{"compound": "ZrCoRhGa", "space_group": "F-43m, cubic", "method": "r2SCAN", "electrons per atom (filled shells, Zr 4d)": 3.1, "band centre from the Fermi level (filled shells, Zr 4d) [eV]": -2.89, "electrons per atom (filled shells, Co 3d)": 7.8, "band centre from the Fermi level (filled shells, Co 3d) [eV]": -2.17, "electrons per atom (filled shells, Rh 4d)": 8.3, "band centre from the Fermi level (filled shells, Rh 4d) [eV]": -3.05}